Calculated properties

With PBEsol, we obtain for the (11-20) surface of YScO3 [R3c] (8.3 Å film) a surface energy σ of 1.30 J/m^2. With PBE, we obtain for the (100) surface plane of Tl₂CdSnTe₄ [I4̄2m] (4.3 Å thick layer) a surface energy σ of 0.14 J/m^2. Calculations on the (112̄0) surface plane of RhCo [R3̄m] (5.2 Å thick layer) with PBEsol yield a surface energy σ of 2.67 J/m^2. With PET-OMAD-S (machine-learned potential), we obtain for the (100) surface plane of TiGeSi [Fdd2] (3.7 Å thick layer) a surface energy σ of 1.84 J/m^2. Calculations on the (100) surface of Ti4CS [I-4m2] (6.7 Å film) with RPBE (remark: doubtful: it includes the strain energy of another functional's geometry) yield a surface energy σ of 1.05 J/m^2. Calculations on the (112̄0) surface plane of InGa₂AlSb₄ [R3m] (6.6 Å thick layer) with r2SCAN yield a surface energy σ of 0.55 J/m^2. Calculations on the (110) surface of BiTaO4 [I41/amd] (10.5 Å film) with PBE (remark: doubtful: it includes the strain energy of another functional's geometry) yield a surface energy σ of 0.51 J/m^2. Calculations on the (100) surface of TiVGe2Si2 [C2] (6.3 Å film) with PBEsol yield a surface energy σ of 1.85 J/m^2. Calculations on the (111) surface of Au [Fm-3m] (16.8 Å film) with CHGNet 0.3.0 (machine-learned potential) yield a surface energy σ of 0.36 J/m^2. Measurements on Au (fcc, Fm-3m) find a mean surface energy of 1.4 J/m². Calculations on the (110) surface plane of CdTe (6.9 Å thick layer) with PBEsol yield a surface energy σ of 0.29 J/m^2. Calculations on the (001) surface of Al2Cu [Immm] (12.4 Å film) with EAM (force field) yield a surface energy σ of 1.11 J/m^2. With LDA, we obtain for the (001) surface plane of rock-salt ZrN [Fm3̄m] (6.8 Å thick layer) (remark: doubtful: it includes the strain energy of another functional's geometry) a surface energy σ of 1.84 J/m^2.